Computed values

DFT-r2SCAN gives Ca$_4$IrO$_6$ in R$\bar{3}$c (remark: the magnetic order is undecided) a net magnetization of 0.09 μB/atom. the study of adsorption in HSE06+D4 (starting from r2SCAN's structures) gives a (001)-oriented NaInSb surface in C2/m (remark: at this coverage) an E$_{ads}$(H) from HSE06+D4 of 0.94 eV and a hydrogen adsorption energy minus CO adsorption energy from HSE06 with the D4 dispersion correction of 1.17 eV. DFT-r2SCAN gives a (310)-oriented ScZr$_2$Ga$_2$ surface in P4/mbm a surface energy σ of 1.70 J m⁻². r2SCAN+rVV10 predicts that a (001)-oriented YSiTe$_3$ surface in P2$_1$/m has a surface energy σ of 0.15 J m⁻². DD-r2SCANH with spin-orbit coupling predicts that AlAsO$_3$ in R$\bar{3}$ has a calculated band gap E$_g$ of 6.45 eV. DFT-r2SCAN predicts that orthorhombic YCrO$_3$ has a wavenumber of the lowest optical phonon at the Γ point of 111 1/cm. DFT-r2SCAN gives a (011)-oriented NdNiRu surface in Imma (remark: on (011), next to Nd and Ni) a final-state energy for H$_2$S dissociation onto adjacent sites (r2SCAN) of -3.10 eV. RPA, on RPBE's structures gives a (0001)-oriented ScHf$_2$N$_3$ surface in P$\bar{3}$m1 (sites: 1) a fluorine adsorption energy in the random phase approximation of -3.64 eV. r2SCAN+rVV10 predicts that Tl$_2$MgSe$_2$ in R$\bar{3}$m has a theoretical density of 7.16 g cm⁻³, a decomposition energy (negative if stable) of 36 meV atom⁻¹ and an atomisation energy per atom of 3.19 eV atom⁻¹. DFT-r2SCAN predicts that a (110)-oriented Na$_3$Pd$_{20}$P$_6$ surface in Fm$\bar{3}$m has a surface energy σ of 1.29 J m⁻². DFT-r2SCAN gives a (102)-oriented HfZrO surface in P2$_1$/c a surface energy σ of 1.99 J m⁻². derived from HSE06, and from the study of self-trapping (r2SCAN+rVV10, with the carrier's self-interaction removed), with any spin-orbit correction gives Ba$_3$Zn$_3$(TeO$_6$)(PO$_4$)$_2$ in P321 a calculated band gap (including any spin-orbit correction) minus the self-trapped hole level depth of 3.36 eV. r2SCAN+rVV10 predicts that TmNiSn in Pnma has an average volume per atom of 19.2 Å³/atom. DFT-HSE06 gives Ra$_2$MoO$_5$ in P1 a ΔE$_f$ of -2.47 eV atom⁻¹. r2SCAN+rVV10 predicts that Suzuki phase Li$_6$MgBr$_8$ has a net magnetization of 0.00 μB/atom. DFT-r2SCAN predicts that Mn$_2$Pd$_6$Cu in P4$_2$/mnm has a largest atomic magnetic moment of 4.14 μ_B, a μ_0M_s of 0.00 T, a spin polarization ratio at the Fermi energy (absolute value) of 0.00 % and an E(lowest non-FM order) − E(FM) of -63 meV per magnetic atom. r2SCAN+rVV10 gives SrSi$_2$ in P$\bar{3}$m1 a G-modulus of 41 GPa and a Young's modulus of 100 GPa. DFT-PBEsol predicts that Sc$_5$HfN$_4$ in C2/m has an average volume per atom of 13.7 Å³/atom. DFT-r2SCAN predicts that MgHf2N3 in Pnma has a G-modulus of 183 GPa and a Young's modulus of 440 GPa. DFT-r2SCAN gives Zr$_2$Ta$_2$C$_3$ in R$\bar{3}$m a theoretical density of 10.28 g cm⁻³, a decomposition energy (negative if stable) of 6 meV atom⁻¹, an atomisation energy per atom of 8.03 eV atom⁻¹ and a density of states at the Fermi level of 0.23 per eV per atom. r2SCAN+D3 predicts that the (0001) surface of Na2ZrI6 in R-3 has a semilocal ionization energy of 6.59 eV and an electron affinity E$_{ea}$ calculated with a semilocal XC functional of 4.50 eV. an optimally tuned hybrid (PBE-based, with a spin-orbit correction) predicts that BiInS$_3$ in Cmc2$_1$ has a calculated energy difference ΔE$_g$ between the smallest direct and fundamental band gaps using the optimally tuned (OT) hybrid of 0.32 eV. an optimally tuned hybrid (PBE-based) gives Ag3TaTe4 in P-43m a tuned percentage of short-range HF exchange of 25.8 % and a spread of the Wannier function used for tuning of 3.42 Å². G0W0@r2SCAN (with r2SCAN's spin-orbit coupling added) gives Zr$_3$WN$_6$ in Ia$\bar{3}$ a calculated minimum direct band gap (G0W0+SOC) of 1.67 eV and a calculated G₀W₀+SOC gap difference E$_g$(direct) − E$_g$(fundamental) of 0.00 eV.